{"formula": "(101̄1)-oriented HfFe₆Sn₆ surface", "sg": "P6/mmm, no. 191", "case": "4.1 Å film", "xc": "mBEEF", "remark": "not the ground state; doubtful: it includes the strain energy of another functional's geometry", "E_surf [J/m²]": 1.04}